WC run on monoclinic AuSb in P21/m finished: density of states within about 0.2 eV of the Fermi energy = 0.417 states/eV per atom, average Fermi velocity = 10.52 10⁵ m/s
r2SCAN run on orthorhombic HfNbGe2 in Imm2 finished: density of states within about 0.2 eV of the Fermi energy = 0.759 states/eV per atom, average Fermi velocity = 2.527 10⁵ m/s, Drude plasma energy ħω_p averaged over directions = 3.052 eV, (ρλ)_avg over directions = 21.23 10⁻¹⁶ Ω m²
LDA (VWN) run on trigonal Ta2CuCS2 in P3m1 finished: density of states within about 0.2 eV of the Fermi energy = 0.223 states/eV per atom
WC run on cubic Ta6NiPt in Pm-3 finished: density of states within about 0.2 eV of the Fermi energy = 1.024 states/eV per atom
PBEsol run on tetragonal tricopper silicide in P4/mmm finished: density of states within about 0.2 eV of the Fermi energy = 0.258 states/eV per atom, average Fermi velocity = 8.598 10⁵ m/s, Drude plasma energy ħω_p averaged over directions = 7.521 eV, ω_p (basal plane) = 7.824 eV, Drude plasma frequency for light polarized along c = 6.876 eV, (ρλ)_avg over directions = 8.836 10⁻¹⁶ Ω m²
MS0 run on monoclinic TiWGeSi3 in C2 finished: density of states within about 0.2 eV of the Fermi energy = 0.325 states/eV per atom
LDA run on EuGe2-type CaSi2 in P-3m1 finished: density of states within about 0.2 eV of the Fermi energy = 0.203 states/eV per atom, average Fermi velocity = 6.444 10⁵ m/s
GFN1-xTB (tight binding) run on GeSiC in P3m1, at 6 GPa finished: density of states within about 0.2 eV of the Fermi energy = 0.216 states/eV per atom
HISS run on kagome iron germanide finished: density of states within about 0.2 eV of the Fermi energy = 0.256 states/eV per atom, spin polarization near E_F = 11.35 %, largest local magnetic moment (spin contribution) = 2.995 μB [expt.: ordered moment 1.67 μB (hexagonal, for Fe, 4.2 K)]
PBEsol run on rhombohedral BaPt3 in R-3m finished: density of states within about 0.2 eV of the Fermi energy = 0.530 states/eV per atom, isotropic shear modulus μ (Hill approximation) = 35.20 GPa, Young's modulus (Voigt–Reuss–Hill average) = 93.09 GPa, c11 = 279.1 GPa, c12 = 83.18 GPa, c13 = 4.22 GPa
r2SCAN run on rhombohedral NbMo4 in R-3m, at the lattice parameters of VMo4 finished: density of states within about 0.2 eV of the Fermi energy = 0.464 states/eV per atom
OFR2 run on orthorhombic Ni3S in Cmcm, +4.5% biaxial strain in (001), no Poisson relaxation finished: density of states within about 0.2 eV of the Fermi energy = 1.159 states/eV per atom
PBEsol+SOC run on YFeAl2 in Cmcm finished: density of states within about 0.2 eV of the Fermi energy = 1.053 states/eV per atom, largest local magnetic moment (spin contribution) = 1.631 μB, maximum absolute m_orb over all atomic sites = 0.111 μB
PBEsol run on Ag3CuAu2Sn2 in Amm2 finished: density of states within about 0.2 eV of the Fermi energy = 0.268 states/eV per atom, isotropic shear modulus μ (Hill approximation) = 21.55 GPa, Young's modulus (Voigt–Reuss–Hill average) = 60.66 GPa, ν_VRH = 0.408, isotropic aggregate V_P = 3.396 km/s, polycrystalline shear wave velocity = 1.341 km/s
LDA run on trigonal Pt3SSe2Te3 in P3m1, uniaxially strained by +2% along [1-100] (remark: doubtful) finished: density of states within about 0.2 eV of the Fermi energy = 0.350 states/eV per atom
rMS-RPBEl run on rhombohedral Nb2AlC in R-3m, biaxially strained by +1.5% in the (0001) plane finished: density of states within about 0.2 eV of the Fermi energy = 0.526 states/eV per atom, average Fermi velocity = 4.296 10⁵ m/s
r2SCAN run on trigonal Cu2HfP2 in P-3m1 finished: density of states within about 0.2 eV of the Fermi energy = 0.106 states/eV per atom
HSE12s run on rhombohedral antimony in R-3m, biaxially strained by +3% in the (10-10) plane finished: density of states within about 0.2 eV of the Fermi energy = 0.059 states/eV per atom, strain energy = 10.26 meV per atom, average in-plane stress (tensile positive) = 1.694 GPa
BEEF-vdW run on hexagonal ordered ScTe0.5S0.5 in P63/mmc finished: density of states within about 0.2 eV of the Fermi energy = 0.381 states/eV per atom
LDA run on RhCu3 in I4/mmm finished: density of states within about 0.2 eV of the Fermi energy = 0.678 states/eV per atom, average Fermi velocity = 2.219 10⁵ m/s
PBEsol run on rhombohedral Mo2Ru4AgAl in R-3m, uniaxially strained by -3.6% along [0001] finished: density of states within about 0.2 eV of the Fermi energy = 0.341 states/eV per atom, strain energy = 19.40 meV per atom, σ (uniaxial, tension positive) = -12.61 GPa
HSE06 run on SnCu in R-3m finished: density of states within about 0.2 eV of the Fermi energy = 0.319 states/eV per atom, average Fermi velocity = 13.69 10⁵ m/s
AM05 run on tetragonal SrRu2As2 in I4/mmm finished: density of states within about 0.2 eV of the Fermi energy = 0.342 states/eV per atom
r2SCAN run on tetragonal HfTi3Mo2Pt2 in I4mm, biaxially strained by +1.2% in the (110) plane finished: density of states within about 0.2 eV of the Fermi energy = 0.613 states/eV per atom, strain energy = 3.597 meV per atom, average in-plane stress (tensile positive) = 3.072 GPa
r2SCAN-L run on tetragonal Zr3Mn2Pd in P4/mmm finished: density of states within about 0.2 eV of the Fermi energy = 0.450 states/eV per atom
HSE06 run on orthorhombic ordered Hf0.5Zr0.5Si in Amm2 finished: density of states within about 0.2 eV of the Fermi energy = 0.215 states/eV per atom, average Fermi velocity = 5.670 10⁵ m/s
r2SCAN run on Mg2PdAg in P4/mmm finished: density of states within about 0.2 eV of the Fermi energy = 0.328 states/eV per atom, isotropic shear modulus μ (Hill approximation) = 31.96 GPa, Young's modulus (Voigt–Reuss–Hill average) = 85.12 GPa, c11 = 105.7 GPa, c12 = 76.10 GPa, c13 = 74.95 GPa
BEEF-vdW run on trigonal MgRu2ZnGa2 in P-3m1 finished: density of states within about 0.2 eV of the Fermi energy = 0.498 states/eV per atom
LDA run on orthorhombic Cd2MgSe2Te in Immm finished: density of states within about 0.2 eV of the Fermi energy = 0.147 states/eV per atom
PBEsol run on hexagonal Ti6PtSn2 in P-62m finished: density of states within about 0.2 eV of the Fermi energy = 0.933 states/eV per atom, isotropic shear modulus μ (Hill approximation) = 56.27 GPa, Young's modulus (Voigt–Reuss–Hill average) = 147.8 GPa, c11 = 207.5 GPa, c12 = 108.9 GPa, c13 = 103.1 GPa
TPSS run on Ti2VSi3 in Amm2, +1.6% biaxial strain in the (100) plane, other dimensions held finished: density of states within about 0.2 eV of the Fermi energy = 0.664 states/eV per atom
r2SCAN run on trigonal ZrCr2SiC4 in P3m1, at the lattice parameters of TiCr2SiC4 (remark: doubtful: the average over energy may be far from the value at the Fermi level itself, and can even change the other way) finished: density of states within about 0.2 eV of the Fermi energy = 0.389 states/eV per atom